formula; space group; system; method; ²⁷Al C_Q [MHz]; Voronoi atomic spin population ρ [electrons]
alpha-Al2O3; R-3c; complex of a calcium substitutional on aluminum and a nitrogen substitutional on oxygen (Ca_Al–N_O), charge -1, spin 1/2, about C1 symmetry, nucleus: Al with 1 N at 1.86 Å and 5 O at 1.87 to 2.01 Å, 1.86 Å from the atom with the most spin; DD-PBE0 on HSE06 geometries; -9.50; 0.000
AlN; -; tantalum substitutional on aluminum (Ta_Al), charge +1, spin 1/2, about Cs symmetry, nucleus: Al with 4 N at 1.86 to 1.93 Å, 2.99 Å from the atom with the most spin, mean of 2 alike; PBEsol on HSE06 geometries; 7.21; 0.013